Within r²SCAN, ScFeGe2 (Pbam) is found to have a net moment of 0.00 μB/atom.
Within r²SCAN, tetragonal AcMgPb (I4/mmm, #139) (remark: the magnetic order is undecided) is found to have a net moment of 0.06 μB/atom.
Within r²SCAN, orthorhombic Ga5As3Te3 (Pmm2, #25) is found to have a net moment of 0.00 μB/atom.
tetragonal CaBeGe2As4 (I-4, #82) was studied in B3LYP, where its net moment equals 0.00 μB/atom.
Within r²SCAN, cubic Li2CdGe (Fm-3m, #225) is found to have a net moment of 0.00 μB/atom.
Cu4CdZnSn2S8 (P-42m) was studied in r²SCAN, where its net moment equals 0.00 μB/atom.
tetragonal ScMgNb (P4/nmm, #129) was studied in r²SCAN, where its net moment equals 0.00 μB/atom.
Within r²SCAN+rVV10, La3SnO (Pm-3m) is found to have a net moment of 0.00 μB/atom.
monoclinic NaTa3O8 (P21/c, #14) was studied in HSE, where its net moment equals 0.00 μB/atom.
monoclinic SrMo5O8 (P21/c, #14) was studied in r²SCAN, where its net moment equals 0.00 μB/atom.
Within r²SCAN+rVV10, hexagonal BaTaSe3 (P63/mmc, #194) is found to have a net moment of 0.00 μB/atom.
triclinic Al17O21N3 (P1, #1) was studied in r²SCANh, where its net moment equals 0.00 μB/atom.
ZnBiAs (P1) was studied in r²SCAN+rVV10, where its net moment equals 0.00 μB/atom.
tetragonal Zr3Te2 (I4/mmm, #139) was studied in r²SCAN, where its net moment equals 0.00 μB/atom.
wurtzite magnesium telluride (P63mc, #186) was studied in r²SCAN, where its net moment equals 0.00 μB/atom.
Within r²SCANh, orthorhombic Pb2PtO4 (Pbam, #55) is found to have a net moment of 0.00 μB/atom.
Within r²SCAN, hexagonal LaNi4Cu (P-6m2, #187) is found to have a net moment of 0.17 μB/atom.
Within r²SCAN, orthorhombic Ba4Au3Ga (Pmm2, #25) is found to have a net moment of 0.00 μB/atom.
tetragonal BaSr8Ca4 (I4/m, #87) was studied in GGA-PBEsol, where its net moment equals 0.00 μB/atom.
orthorhombic Fe3P6O20 (C2221, #20) was studied in r²SCAN+U (remark: the magnetic order is undecided), where its net moment equals 0.21 μB/atom.
Within r²SCAN, cubic V3Fe (Pm-3n, #223) is found to have a net moment of 0.00 μB/atom.
Within r²SCAN, orthorhombic Ba3Pt4In4 (Immm, #71) is found to have a net moment of 0.00 μB/atom.
C15 SrPd2 was studied in r²SCAN, where its net moment equals 0.00 μB/atom.
monoclinic Cd2Si2BiAs3 (C2, #5) was studied in HSE, where its net moment equals 0.00 μB/atom.
Within r²SCAN, calcite-type scandium borate is found to have a net moment of 0.00 μB/atom.
Within r²SCAN, orthorhombic Zr2AlN (Cmcm, #63) is found to have a net moment of 0.00 μB/atom.
monoclinic CuNb2Te4 (Pm, #6) was studied in r²SCAN+rVV10, where its net moment equals 0.00 μB/atom.
orthorhombic ZrSnGe (Cmcm, #63) was studied in r²SCAN, where its net moment equals 0.00 μB/atom.
monoclinic La2NiZn (P21/m, #11) was studied in r²SCAN, where its net moment equals 0.00 μB/atom.
Within r²SCAN, ThCr2Si2-type SmNi2As2 (remark: 4f moments left out) is found to have a net moment of 0.00 μB/atom.
PbTi3O7 (P21/m) was studied in r²SCANh, where its net moment equals 0.00 μB/atom.
rhombohedral Sr6ScAl(BO3)6 (R-3, #148) was studied in r²SCANh, where its net moment equals 0.00 μB/atom.